Simulation summary

rev-vdW-DF2 run on the reaction Rh(PF3)* → Rh* + PF3* on Al/Rh-terminated RhAl(110) precovered with 4.0 Al(CH3) per nm², 1.01 nm² cell finished: length of the breaking Rh-P bond in the transition state = 2.54 angstrom, ν_imag of the transition state (magnitude, slab frozen) = 36 cm^-1, net atomic Bader charges summed over the adsorbate in the transition state = -2.06 e, ZPE correction to Ea,fwd = -0.05 eV